Simulation summary

crystal	case	functional	remark	adsorption energy E$_{ads}$ (negative = exothermic) [eV]
Ge(100)-(2×1) with one Cl on each dimer atom and adsorbed NF$_{3}$	molecular adsorption, coverage 0.78 nm⁻²	ωB97M-V//r²SCAN+rVV10	not checked against measurements; at best metastable, as a reacted form is lower in r2SCAN+rVV10	-0.16